Calculated properties

According to HSE, an As-for-Si substitution adjacent to a N-for-O substitution in quartz (silica) (space group P3221) (charge -1, spin 1/2, about C1 symmetry, nucleus: O with 1 Si at 1.61 Å and 1 As at 1.80 Å, 1.8 Å from the atom with the most spin) (remark: this charge is never the stable one) has a ¹⁷O principal hyperfine coupling constant (smallest in magnitude) of -51.3 MHz, an intermediate-magnitude principal value of the ¹⁷O hyperfine tensor of -51.7 MHz, a ¹⁷O principal hyperfine coupling constant (largest in magnitude) of -64.5 MHz and a core-polarization contribution to the ¹⁷O isotropic hyperfine coupling constant of 2.07 MHz.
At the HSE level, a Cu-for-Hf substitution in monoclinic hafnia (charge +1, spin 1, about C1 symmetry, nucleus: O with 2 Hf at 2.06 to 2.09 Å and 1 O at 2.30 Å, 2.71 Å from the atom with the most spin) (remark: a lower, rearranged state exists; the ground state is unsure) shows a ¹⁷O principal hyperfine coupling constant (smallest in magnitude) of 33.7 MHz, an intermediate-magnitude principal value of the ¹⁷O hyperfine tensor of 34.9 MHz, a ¹⁷O principal hyperfine coupling constant (largest in magnitude) of -138 MHz and a core-polarization contribution to the ¹⁷O isotropic hyperfine coupling constant of 49.5 MHz.
At the HSE level, interstitial Ga in IGZO (space group P2/m) (Ga and Zn ordered in rows, charge +2, spin 1/2, about Cs symmetry, nucleus: O with 1 Ga at 1.91 Å, 1 Zn at 2.08 Å and 2 In at 2.22 Å, 2.96 Å from the atom with the most spin, mean of 2 alike) (remark: this charge is never the stable one) shows a ¹⁷O principal hyperfine coupling constant (smallest in magnitude) of -75.4 MHz, an intermediate-magnitude principal value of the ¹⁷O hyperfine tensor of -75.5 MHz, a ¹⁷O principal hyperfine coupling constant (largest in magnitude) of -113 MHz and a core-polarization contribution to the ¹⁷O isotropic hyperfine coupling constant of 8.98 MHz.
At the HSE level, an oxygen divacancy in monoclinic zirconium dioxide (charge -1, spin 1/2, on the O site with 4 Zr at a mean 2.21 Å and the O site with 4 Zr at a mean 2.21 Å, about Ci symmetry, nucleus: O with 3 Zr at 2.06 to 2.12 Å, 2.06 Å from the atom with the most spin, mean of 2 alike) shows a ¹⁷O principal hyperfine coupling constant (smallest in magnitude) of -0.78 MHz, an intermediate-magnitude principal value of the ¹⁷O hyperfine tensor of 3.33 MHz, a ¹⁷O principal hyperfine coupling constant (largest in magnitude) of 3.65 MHz and a core-polarization contribution to the ¹⁷O isotropic hyperfine coupling constant of -0.40 MHz.
According to HSE, a missing Ti atom in anatase (titanium dioxide) (charge 0, spin 1, about C1 symmetry, nucleus: O with 1 O at 1.21 Å, part of the defect and with the most spin) (remark: the state is in doubt) has a ¹⁷O principal hyperfine coupling constant (smallest in magnitude) of 57.6 MHz, an intermediate-magnitude principal value of the ¹⁷O hyperfine tensor of -86.0 MHz, a ¹⁷O principal hyperfine coupling constant (largest in magnitude) of -88.2 MHz and a core-polarization contribution to the ¹⁷O isotropic hyperfine coupling constant of 78.2 MHz.
According to HSE, a Cu-for-In substitution in cubic indium(III) oxide (charge -1, spin 1/2, on the In site with 6 O at a mean 2.19 Å, about C2 symmetry, nucleus: O with 3 In at 2.13 to 2.18 Å and 1 Cu at 2.17 Å, 2.17 Å from the atom with the most spin, mean of 2 alike) has a ¹⁷O principal hyperfine coupling constant (smallest in magnitude) of -16.1 MHz, an intermediate-magnitude principal value of the ¹⁷O hyperfine tensor of -16.1 MHz, a ¹⁷O principal hyperfine coupling constant (largest in magnitude) of -42.2 MHz and a core-polarization contribution to the ¹⁷O isotropic hyperfine coupling constant of 6.78 MHz.
According to HSE, a Fe-for-Hf substitution in ordered Hf0.5Zr0.5O2 (space group Pc) (polar orthorhombic phase, Hf and Zr in alternate (001) planes, charge +2, spin 2, about C1 symmetry, nucleus: O with 1 Fe at 1.83 Å and 2 Zr at 2.14 to 2.22 Å, 1.83 Å from the atom with the most spin) (remark: a lower, rearranged state exists; the ground state is unsure) has a ¹⁷O principal hyperfine coupling constant (smallest in magnitude) of 5.51 MHz, an intermediate-magnitude principal value of the ¹⁷O hyperfine tensor of -7.02 MHz, a ¹⁷O principal hyperfine coupling constant (largest in magnitude) of -13.0 MHz and a core-polarization contribution to the ¹⁷O isotropic hyperfine coupling constant of 0.24 MHz.
According to HSE, an aluminum–oxygen divacancy in theta-aluminum oxide (charge +2, spin 3/2, on the Al site with 4 O at a mean 1.77 Å and the O site with 3 Al at a mean 1.83 Å, about Cs symmetry, nucleus: O with 3 Al at 1.79 to 1.94 Å, 4.77 Å from the atom with the most spin, mean of 2 alike) (remark: the ground state is unsure) has a ¹⁷O principal hyperfine coupling constant (smallest in magnitude) of 11.3 MHz, an intermediate-magnitude principal value of the ¹⁷O hyperfine tensor of 11.6 MHz, a ¹⁷O principal hyperfine coupling constant (largest in magnitude) of -62.7 MHz and a core-polarization contribution to the ¹⁷O isotropic hyperfine coupling constant of 21.0 MHz.